NEVPT2 predicts that cubic Sc₂O₃ in Ia3̄, no. 206 has an energy of Cr³⁺'s ⁴T2 band of 2.003 eV and an energy of Cr³⁺'s ⁴T1(F) band of 3.01 eV.
NEVPT2 gives cubic spinel ZnIn₂O₄ an energy of Cr³⁺'s ⁴T2 band of 2.078 eV and an energy of Cr³⁺'s ⁴T1(F) band of 3.09 eV.
NEVPT2 predicts that calcite-type InBO₃ has an energy of Cr³⁺'s ⁴T2 band of 1.856 eV and an energy of Cr³⁺'s ⁴T1(F) band of 2.84 eV.
NEVPT2 predicts that O3-NaScO2 in R-3m has an energy of Cr³⁺'s ⁴T2 band of 2.005 eV and an energy of Cr³⁺'s ⁴T1(F) band of 3.01 eV.
NEVPT2 gives ZnAl₂O₄ spinel (ion: Cr3+, site: Al) an energy of Cr³⁺'s ⁴T2 band of 2.39 eV and an energy of Cr³⁺'s ⁴T1(F) band of 3.44 eV.